Formula; Space group; Case; Theory; Lattice thermal conductivity along the a axis [W/m·K]; κL along b [W/m·K]; Lattice thermal conductivity along [001] [W/m·K]
SrGa2Te2Se2; Cccm, no. 66; T = 600 K; r2SCAN+rVV10; 1.3; 0.65; 0.55